Calculated properties

## InGa4PAs4 (R3m), (11-20) face, 6.0 Å film
PET-OMat-S+D3(BJ) (machine-learned potential) results
surface energy per unit area: 0.8 J/m2

## PdGaAl (I4mm), (100) face, 5.0 Å film
DFT (PBEsol) results
surface energy per unit area: 1.3 J/m2

## Ta2Co3Cu3 (Cm), (010) surface, 5.4 Å film
EAM (force field) results
surface energy per unit area: 2.0 J/m2

## MnAlB (C2/m), (010) face, 5.8 Å film
PET-OMat-S (machine-learned potential) results
surface energy per unit area: 2.1 J/m2

## CsSbF4 (C2), (100) surface, 7.5 Å film
r2SCAN+D3(BJ)-ATM results
surface energy per unit area: 0.2 J/m2

## RhPtGe (F-43m), (110) surface, 8.1 Å film
DFT (LDA) results
remark: doubtful: it includes the strain energy of another functional's geometry
surface energy per unit area: 1.9 J/m2

## Mg3Y3AgZn2 (P-62m), (10-10) face, 19.4 Å film
DFT (PBEsol) results
surface energy per unit area: 1.3 J/m2

## La6PtZn5 (Cmmm), (010) surface, 7.8 Å film
vdW-DF3-opt1 results
remark: doubtful: it includes the strain energy of another functional's geometry
surface energy per unit area: 1.0 J/m2

## Fr2PtH2 (I4/mmm), (100) surface, 4.4 Å film
MS-PBEl results
remark: doubtful: it includes the strain energy of another functional's geometry
surface energy per unit area: 0.2 J/m2

## TiCu2 (Cmcm), (010) face, 11.3 Å film
hybrid DFT (HSE06) results
remark: doubtful: it includes the strain energy of another functional's geometry
surface energy per unit area: 1.9 J/m2

## CsCl-type AlY, (110) face, 7.6 Å film
DFT (r2SCAN) results
remark: doubtful: it includes the strain energy of another functional's geometry
surface energy per unit area: 1.2 J/m2

## Ni2AuIn (P6mm), (10-10) face, 5.8 Å film
DFT (r2SCAN) results
surface energy per unit area: 1.4 J/m2